Calculated properties

formula  space group  case  functional  remark  weakest principal silicon-29 hyperfine coupling [MHz]  intermediate-magnitude principal value of the ²⁹Si hyperfine tensor [MHz]  ²⁹Si A-tensor eigenvalue of greatest magnitude [MHz]
4H-SiC  P63mc  interstitial Ta, 4H polytype, charge 0, spin 1/2, about C3v symmetry, nucleus: Si with 4 C at 1.86 to 2.00 Å and 1 Ta at 2.47 Å, 2.47 Å from the atom with the most spin, mean of 3 alike  HSE06  the isotropic part lacks core polarization  3.88  8.21  8.49
diamond cubic Si  -  Co_Si defect, charge -2, spin 3/2, about Td symmetry, nucleus: Si with 4 Si at 2.36 Å, 5.44 Å from the atom with the most spin, mean of 6 alike  HSE06  sensitive to the k-mesh; the isotropic part lacks core polarization  -0.21  -0.25  -0.50
InGaZnO4  P2/m, No. 10  nearest-neighbor Si_Ga–V_Zn pair, Ga and Zn ordered in rows, charge 0, spin 1/2, about C1 symmetry, nucleus: Si with 4 O at 1.62 to 1.68 Å, part of the defect, 5.26 Å from the atom with the most spin  HSE06  this charge is never the stable one; the isotropic part lacks core polarization  0.13  0.16  -0.20
beta-Si3N4  -  Pt_Si defect, charge -1, spin 1/2, about C1 symmetry, nucleus: Si with 4 N at 1.66 to 1.75 Å, 3.18 Å from the atom with the most spin, mean of 2 alike  HSE06  the isotropic part lacks core polarization  7.64  10.6  11.5